r²SCAN predicts that Se substituting for O in IrO2 (space group Pa-3) (1 in 16) has a cell length a of 4.973 Å, a ⟨d⟩ from the doped site to its 3 NNs of 2.174 Å and a ΔV/V (per-atom volumes) of 5.586 %.
r²SCAN gives oxygen substituting for nitrogen (next to 1 Al and 3 Ga) in tetragonal InGa$_5$Al$_2$N$_8$ (space group P$\bar{4}$m2) (1-in-16 replacement) a cell length a of 6.434 Å, a c-axis lattice parameter of 4.537 Å, a ⟨d⟩ from the doped site to its 4 NNs of 2.033 Å and a ΔV/V (per-atom volumes) of 1.229 %.
r²SCAN gives Sc substituting for Ti (7-fold site) in Ti5Se4 (space group I4/m) (1 in 15) a cell length a of 9.734 Å, a c-axis lattice parameter of 3.524 Å, a ⟨d⟩ from the doped site to its 7 NNs of 2.735 Å and a ΔV/V (per-atom volumes) of 1.891 %.
HSE predicts that selenium substituting for tellurium in trigonal ScAgTe$_2$ (space group P$\bar{3}$m1) (doped with 12.5% selenium) has a cell length a of 4.167 Å, a c-axis lattice parameter of 6.922 Å, a ⟨d⟩ from the doped site to its 6 NNs of 2.911 Å and a ΔV/V (per-atom volumes) of -1.916 %.
r²SCAN predicts that tetragonal LaZrAs (space group P4/nmm) has a cell length a of 4.239 Å, a c-axis lattice parameter of 8.316 Å, a density of 6.781 g/cm3, an avg. NN distance r$_{NN}$ of 2.985 Å and a shortest interatomic distance d$_{min}$ of 2.900 Å.
r²SCAN gives Si substituting for Al in Sr2FeAlO6 (space group P4/mmm) (1 in 4) a cell length a of 3.782 Å, a c-axis lattice parameter of 7.553 Å, a ⟨d⟩ from the doped site to its 6 NNs of 1.818 Å and a ΔV/V (per-atom volumes) of -1.358 %.
GGA-PBEsol gives trigonal Ni$_7$Cu$_2$ (space group P$\bar{3}$1m) a cell length a of 4.263 Å, a c-axis lattice parameter of 6.039 Å, a density of 9.400 g/cm3, an avg. NN distance r$_{NN}$ of 2.444 Å and a shortest interatomic distance d$_{min}$ of 2.436 Å.
r²SCAN predicts that cadmium substituting for aluminum (next to 6 Ca and 3 Mg) in hexagonal CaMgAl (space group P$\bar{6}$2m) (1-in-9 replacement) (remark: doubtful: the k-mesh, or the interpolation on it, may be too coarse) has a cell length a of 7.763 Å and a c-axis lattice parameter of 4.468 Å.